Calculations on triclinic CaAl₂Ga₂O₇ in P1̄, no. 2 with DFT-r2SCAN yield an E_f of -2.81 eV atom⁻¹.
With mBEEF, we obtain for Cs2Cd2SSe2 in C2/m an E_f of -1.03 eV atom⁻¹.
Calculations on Ba3Sn2S7 in I4/mmm with DFT-PBEsol yield an E_f of -1.28 eV atom⁻¹.
With rSCAN, we obtain for monoclinic Ti₂Zr₂N₃ in C2/m, no. 12 (remark: doubtful: it includes the strain energy of another functional's geometry) an E_f of -1.74 eV atom⁻¹.
Calculations on triclinic CaInAlCl₅F in P1, no. 1 with DFT-PBEsol yield an E_f of -1.96 eV atom⁻¹.
With WC, we obtain for monoclinic Ga₂SeSTe in Cc, no. 9 (remark: doubtful: it includes the strain energy of another functional's geometry) an E_f of -0.52 eV atom⁻¹.
Calculations on Ba3Ca2As4 in C2/m with DFT-r2SCAN yield an E_f of -1.32 eV atom⁻¹.
Calculations on tetragonal Fe₂Pd₅Pt in I4/mmm, no. 139 with rVV10 (remark: doubtful: it includes the strain energy of another functional's geometry) yield an E_f of -0.07 eV atom⁻¹.
Calculations on MgZn3Se4 in P-43m with PET-MAD-S 1.6 (machine-learned potential) yield an E_f of -1.01 eV atom⁻¹.
With vdW-DF2, we obtain for Ga3B2Bi5 in I-4m2 an E_f of 0.42 eV atom⁻¹.
Calculations on orthorhombic InGaB₂N₄ in Amm2, no. 38 with PET-MAD-S 1.6 (machine-learned potential) yield an E_f of -0.33 eV atom⁻¹.
With DFT (LDA), we obtain for tetragonal K₂NaSbO₄ in I4̄, no. 82 an E_f of -1.85 eV atom⁻¹.
Calculations on tetragonal GeSi₂C₂Sn in I4̄m2, no. 119 with DFT-HSE06 yield an E_f of 0.48 eV atom⁻¹.
Calculations on tetragonal Al₈Cu₃Ir in P422, no. 89 with DFT (LDA) yield an E_f of -0.31 eV atom⁻¹.
Calculations on rhombohedral Zn₂TiGeO₆ in R3, no. 146 with RPA@r²SCAN yield an E_f of -2.19 eV atom⁻¹.
With MACE-MPA-0 (machine-learned potential), we obtain for tetragonal Na₃Pd in I4/mmm, no. 139 an E_f of -0.03 eV atom⁻¹.
With PET-OMAD-S (machine-learned potential), we obtain for trigonal AuGeAs in P3m1, no. 156 an E_f of 0.08 eV atom⁻¹.
With DFT-r2SCAN, we obtain for SrPb4Se4S in Immm an E_f of -1.02 eV atom⁻¹.
With DFT-r2SCAN, we obtain for Fe5Co in Cmmm an E_f of -0.09 eV atom⁻¹.
With optB86b-vdW, we obtain for B20 PtAl in P2₁3, no. 198 (remark: doubtful: it includes the strain energy of another functional's geometry) an E_f of -1.04 eV atom⁻¹. When it is measured, the formation enthalpy is -47.95 kcal/mol (298 K).
Calculations on tetragonal Sc₄HfAg in P4/mmm, no. 123 with r²SCAN+rVV10 yield an E_f of -0.03 eV atom⁻¹.
With DFT-r2SCAN, we obtain for rhombohedral YInSe₂ in R3̄m, no. 166 an E_f of -1.52 eV atom⁻¹.
Calculations on rhombohedral BiGeTe₂ in R3̄m, no. 166 with vdW-DF yield an E_f of -0.03 eV atom⁻¹.
Calculations on Nb3Ru in Immm with optB88-vdW yield an E_f of -0.19 eV atom⁻¹.
With DFT-PBEsol, we obtain for rhombohedral Mg₃Zn₂S₃Se₂ in R3m, no. 160 an E_f of -1.11 eV atom⁻¹.
With PET-MAD-S 1.6 (machine-learned potential), we obtain for tetragonal Zr₂InAl in P4/mmm, no. 123 an E_f of -0.48 eV atom⁻¹.
Calculations on cubic NaMoIn₂F₆ in Fm3̄m, no. 225 with r²SCAN+rVV10 yield an E_f of -2.37 eV atom⁻¹.
Calculations on In3BN2SbP in Cm with DFT-PBEsol yield an E_f of 0.11 eV atom⁻¹.
Calculations on tetragonal Rh₂CoAl₃ in P4/mmm, no. 123 with DFT (LDA) yield an E_f of -0.96 eV atom⁻¹.
With PET-MAD-S 1.6+D3(BJ) (machine-learned potential), we obtain for Ba2PtSe in R-3m an E_f of -1.55 eV atom⁻¹.
With SOGGA11, we obtain for rhombohedral Ge₄SnSSe₄ in R3m, no. 160 an E_f of -0.21 eV atom⁻¹.
Calculations on tetragonal Cd₅S₄Se in I4̄, no. 82 with DFT-PBEsol yield an E_f of -0.63 eV atom⁻¹.